First-principles data

According to r²SCAN, La3IrGe3 in C2/m has a resistivity times mean free path along worst axis of 47.1 ×10⁻¹⁶ Ω m² and a spin polarisation of current of 18 %. At the r²SCAN level, Na5Ca2AlP4O16 in Cc shows an electrons per atom (filled shells, Al 3p) of 0.7, a band centre from the valence band top (filled shells, Al 3p) of -4.85 eV, an electrons per atom (filled shells, P 3p) of 1.1, a band centre from the valence band top (filled shells, P 3p) of -4.71 eV, an electrons per atom (filled shells, O 2p) of 5.1 and a band centre from the valence band top (filled shells, O 2p) of -2.48 eV. At the r2SCAN + spin-orbit coupling level, FrAsTeO6 in P312 shows a r2SCAN gap with the coupling of 3.50 eV. At the r2SCAN+U level, vanadium(III) oxyfluoride in Pnma shows a computed band gap of 1.60 eV.